LAK + Landauer transport predicts that a (101) twin grain boundary in MnP-type NiSi decorated with interstitial F atoms (GB solute coverage = 0.99 atoms nm⁻²) (remark: the same calculation in r2SCAN missed its lab check on pure metals' clean boundaries; a lower structure may exist; may not be converged) has a specific resistance added to the clean boundary's of 0.29 fΩ m².
PBEsol + Landauer transport gives Ni at the (10-13)[1-210] symmetric tilt grain boundary in hcp Ru (substituting for Ru, 4.5 solute atoms per nm²) (remark: the same calculation in r2SCAN missed its lab check on pure metals' clean boundaries; may not be converged) a specific resistance added to the clean boundary's of 0.103 fΩ m², a specific resistance of 0.423 fΩ m², a mean electron reflection probability of 42.5 % and a Landauer conductance per area of 1.005 ×10¹⁵ S/m².
PBEsol+SOC + Landauer transport predicts that F impurity at the fcc Ir Σ9 (221)[11̄0] symmetric tilt GB (substitutional at Ir site, 2.25 solute atoms/nm²) (remark: the same calculation in r2SCAN missed its lab check on pure metals' clean boundaries; may not be converged) has a specific resistance added to the clean boundary's of 0.024 fΩ m², a specific resistance of 0.695 fΩ m², a mean electron reflection probability of 56.6 % and a Landauer conductance per area of 0.8133 ×10¹⁵ S/m².
PBEsol + Landauer transport predicts that Ti substituting for Al at the Σ11 (113)[1-10] symmetric tilt grain boundary in L12 Al3Sc (0.9 solute atoms per nm²) (remark: the same calculation in r2SCAN missed its lab check on pure metals' clean boundaries; the functionals differ widely on the added resistance; what a magnetic solute adds depends strongly on the functional; the functionals differ on the solute's moment; may not be converged) has a specific resistance added to the clean boundary's of -0.020 fΩ m², a specific resistance of 1.69 fΩ m², a mean electron reflection probability of 49.3 % and a Landauer conductance per area of 0.2911 ×10¹⁵ S/m².
PBEsol + Landauer transport gives Mo at the Σ3 (112) coherent twin (symmetric tilt about [11̄0]) in bcc W (substitutional at W site, 1.36 solute atoms/nm²) (remark: the same calculation in r2SCAN missed its lab check on pure metals' clean boundaries; may not be converged) a specific resistance added to the clean boundary's of -0.001 fΩ m², a specific resistance of 0.962 fΩ m², a mean electron reflection probability of 47.0 % and a Landauer conductance per area of 0.4885 ×10¹⁵ S/m².
PBEsol + Landauer transport predicts that the Ta-decorated Σ13 [001](510) symmetrical tilt boundary in fcc copper (substitutional at Cu site, 1.02 solute atoms/nm²) (remark: the same calculation in r2SCAN missed its lab check on pure metals' clean boundaries; may not be converged) has a specific resistance added to the clean boundary's of 0.176 fΩ m², a specific resistance of 0.288 fΩ m², a mean electron reflection probability of 24.6 % and a Landauer conductance per area of 0.8539 ×10¹⁵ S/m².
r2SCAN + Landauer transport predicts that the Mg-decorated Σ13 [001](510) symmetrical tilt boundary in fcc aluminum (substitutional at Al site, 2.46 solute atoms/nm²) (remark: this method missed its lab check on pure metals' clean boundaries; may not be converged) has a specific resistance added to the clean boundary's of 0.024 fΩ m², a specific resistance of 0.323 fΩ m², a mean electron reflection probability of 32.0 % and a Landauer conductance per area of 0.9913 ×10¹⁵ S/m².
LAK + Landauer transport predicts that Ru-for-Ti substitution at the (131) twin boundary of C54-TiSi₂ (1.37 solute atoms per nm², with a the shortest axis and c the longest) (remark: the same calculation in r2SCAN missed its lab check on pure metals' clean boundaries; may not be converged) has a specific resistance added to the clean boundary's of 0.020 fΩ m², a specific resistance of 1.93 fΩ m², a mean electron reflection probability of 54.8 % and a Landauer conductance per area of 0.2840 ×10¹⁵ S/m².
r2SCAN + Landauer transport predicts that the Σ9 (221)[11̄0] symmetric tilt grain boundary in fluorite CoSi₂ with Ti at the Si site (GB solute coverage = 0.79 atoms nm⁻²) (remark: this method missed its lab check on pure metals' clean boundaries; may not be converged) has a specific resistance added to the clean boundary's of 0.62 fΩ m², a specific resistance of 2.60 fΩ m², a mean electron reflection probability of 67.9 % and a Landauer conductance per area of 0.2611 ×10¹⁵ S/m².
LAK + Landauer transport predicts that Sn substituting for Al at the (211) twin boundary in θ-CuAl2 (2.71 solute atoms per nm²) (remark: the same calculation in r2SCAN missed its lab check on pure metals' clean boundaries; may include another fault beside the boundary; may not be converged) has a specific resistance added to the clean boundary's of 0.022 fΩ m², a specific resistance of 0.970 fΩ m², a mean electron reflection probability of 47.5 % and a Landauer conductance per area of 0.4897 ×10¹⁵ S/m².
LDA + Landauer transport predicts that the Σ7(321)[1̄11] symmetric tilt GB of CsCl-type NiAl with Co replacing Al (GB solute coverage = 3.26 atoms nm⁻²) (remark: the same calculation in r2SCAN missed its lab check on pure metals' clean boundaries; the functionals differ widely on the added resistance; what a magnetic solute adds depends strongly on the functional; may not be converged) has a specific resistance added to the clean boundary's of 0.106 fΩ m², a specific resistance of 0.800 fΩ m², a mean electron reflection probability of 45.7 % and a Landauer conductance per area of 0.5709 ×10¹⁵ S/m².
LAK + Landauer transport gives Mg impurity at the fcc Rh Σ9 (221)[11̄0] symmetric tilt GB (substitutional at Rh site, 1.15 solute atoms/nm²) (remark: the same calculation in r2SCAN missed its lab check on pure metals' clean boundaries; may not be converged) a specific resistance added to the clean boundary's of 0.060 fΩ m², a specific resistance of 0.457 fΩ m², a mean electron reflection probability of 50.9 % and a Landauer conductance per area of 1.115 ×10¹⁵ S/m².
LAK + Landauer transport gives Ru_Mo at the (112)[11̄0] STGB in C11b MoSi₂ (GB solute coverage = 4.89 atoms nm⁻²) (remark: the same calculation in r2SCAN missed its lab check on pure metals' clean boundaries; the functionals differ widely on the added resistance; may not be converged; sensitive to the cell, as the crystal has few channels) a specific resistance added to the clean boundary's of 23.0 fΩ m², a specific resistance of 39.4 fΩ m², a mean electron reflection probability of 82.1 % and a Landauer conductance per area of 0.02085 ×10¹⁵ S/m².
r2SCAN + Landauer transport gives Ni at the Σ13 (431)[-111] symmetric tilt grain boundary in bcc Mo (substituting for Mo, 0.99 solute atoms per nm²) (remark: this method missed its lab check on pure metals' clean boundaries; may not be converged) a specific resistance added to the clean boundary's of 0.047 fΩ m², a specific resistance of 0.857 fΩ m², a mean electron reflection probability of 50.4 % and a Landauer conductance per area of 0.5879 ×10¹⁵ S/m².
r2SCAN + Landauer transport gives substitutional Ni on Al sites at the Σ3 (111)[11̄0] STGB in CsCl-structured RuAl (GB solute coverage = 3.24 atoms nm⁻²) (remark: this method missed its lab check on pure metals' clean boundaries; may not be converged) a specific resistance added to the clean boundary's of 0.5 fΩ m², a specific resistance of 2.00 fΩ m², a mean electron reflection probability of 73.5 % and a Landauer conductance per area of 0.3671 ×10¹⁵ S/m².